{"formula": "RbLiSnBr5Cl", "sg": "P1", "xc": "DFT-HSE06", "ΔH_mix relative to RbLiSnCl6 (P312) and RbLiSnBr6 (P312) [meV per atom]": 0.229}